Computed values

HSE gives a carbon-on-silicon antisite defect complexed with a chlorine substitutional on carbon in 4H-carborundum (P63mc, hexagonal) (4H polytype, charge 0, spin 1/2, on the hexagonal site of C and the quasi-cubic site of Si, about Cs symmetry, nucleus: Si with 3 C at 1.83 Å, 1 Cl at 2.51 Å and 2 Si at 2.64 to 2.65 Å, with the most spin) (remark: the isotropic part lacks core polarization) a weakest principal silicon-29 hyperfine coupling of -82.9 MHz, an intermediate-magnitude principal value of the ²⁹Si hyperfine tensor of -83.0 MHz and a ²⁹Si A-tensor eigenvalue of greatest magnitude of -222 MHz. HSE gives substitutional aluminum complexed with substitutional selenium in diamond cubic elemental silicon (charge 0, spin 1/2, about C3v symmetry, nucleus: Si with 4 Si at 2.35 to 2.36 Å, 5.81 Å from the atom with the most spin, mean of 6 alike) (remark: probably depends on the cell's size; the isotropic part lacks core polarization) a weakest principal silicon-29 hyperfine coupling of -18.1 MHz, an intermediate-magnitude principal value of the ²⁹Si hyperfine tensor of -18.4 MHz and a ²⁹Si A-tensor eigenvalue of greatest magnitude of -19.9 MHz. HSE gives a bismuth substitutional on silicon in beta-trisilicon tetranitride (P63/m, hexagonal) (charge 0, spin 1/2, about Cs symmetry, nucleus: Si with 4 N at 1.71 to 1.73 Å, 4.22 Å from the atom with the most spin, mean of 2 alike) (remark: this charge is never the stable one; the isotropic part lacks core polarization) a weakest principal silicon-29 hyperfine coupling of -5.73 MHz, an intermediate-magnitude principal value of the ²⁹Si hyperfine tensor of -5.78 MHz and a ²⁹Si A-tensor eigenvalue of greatest magnitude of -7.10 MHz. HSE gives cobalt at an interstitial site in zinc-blende SiGe (F-43m, cubic) (an ordered alloy, charge +1, spin 1, about Td symmetry, nucleus: Si with 4 Ge at 2.40 to 2.44 Å and 1 Co at 2.45 Å, 2.45 Å from the atom with the most spin, mean of 4 alike) (remark: the isotropic part lacks core polarization) a weakest principal silicon-29 hyperfine coupling of -4.19 MHz, an intermediate-magnitude principal value of the ²⁹Si hyperfine tensor of -6.28 MHz and a ²⁹Si A-tensor eigenvalue of greatest magnitude of -6.28 MHz. HSE gives a vacancy of O next to a vacancy of Si in ZrSiO4 (I41/amd) (charge -1, spin 1/2, about C1 symmetry, nucleus: Si with 4 O at 1.62 to 1.63 Å, 3.74 Å from the atom with the most spin) (remark: this charge is never the stable one; the isotropic part lacks core polarization) a weakest principal silicon-29 hyperfine coupling of -21.7 MHz, an intermediate-magnitude principal value of the ²⁹Si hyperfine tensor of -21.9 MHz and a ²⁹Si A-tensor eigenvalue of greatest magnitude of -30.0 MHz. HSE predicts that a silicon substitutional on lanthanum complexed with the oxygen vacancy in hexagonal lanthanum sesquioxide (P-3m1, trigonal) (charge 0, spin 1/2, on the O site with 4 La at a mean 2.39 Å, about Cs symmetry, nucleus: Si with 3 O at 1.71 to 1.74 Å, part of the defect, 3.96 Å from the atom with the most spin) (remark: this charge is never the stable one; the isotropic part lacks core polarization) has a weakest principal silicon-29 hyperfine coupling of -46.1 MHz, an intermediate-magnitude principal value of the ²⁹Si hyperfine tensor of -47.4 MHz and a ²⁹Si A-tensor eigenvalue of greatest magnitude of -53.5 MHz. HSE predicts that an aluminum substitutional on silicon complexed with an aluminum substitutional on silicon in sinoite (disilicon dinitride oxide) (charge 0, spin 1, about C1 symmetry, nucleus: Si with 1 O at 1.61 Å and 3 N at 1.71 to 1.73 Å, 1.73 Å from the atom with the most spin) (remark: the isotropic part lacks core polarization) has a weakest principal silicon-29 hyperfine coupling of 13.8 MHz, an intermediate-magnitude principal value of the ²⁹Si hyperfine tensor of 14.6 MHz and a ²⁹Si A-tensor eigenvalue of greatest magnitude of 14.7 MHz. HSE gives a magnesium substitutional on silicon complexed with a magnesium substitutional on silicon in α-quartz silicon(IV) oxide (charge -1, spin 1/2, about C1 symmetry, nucleus: Si with 4 O at 1.60 to 1.70 Å, 2.63 Å from the atom with the most spin) (remark: the isotropic part lacks core polarization) a weakest principal silicon-29 hyperfine coupling of 7.94 MHz, an intermediate-magnitude principal value of the ²⁹Si hyperfine tensor of 9.83 MHz and a ²⁹Si A-tensor eigenvalue of greatest magnitude of 10.4 MHz. HSE gives Si on B's site in BN (F-43m) (charge 0, spin 1/2, about C3v symmetry, nucleus: Si with 4 N at 1.68 to 1.69 Å, part of the defect and with the most spin) (remark: this charge is never the stable one; the cell is far too small for this state; the isotropic part lacks core polarization) a weakest principal silicon-29 hyperfine coupling of -3.20 MHz, an intermediate-magnitude principal value of the ²⁹Si hyperfine tensor of -3.20 MHz and a ²⁹Si A-tensor eigenvalue of greatest magnitude of -16.8 MHz.